Computed values

## Li2SrZrCl8 [P-1]
r2SCAN+rVV10 results
conduction-band effective mass: 3.40 m_0

## NiPd3O6 [Cmmm]
r2SCAN+U results
conduction-band effective mass: 0.71 m_0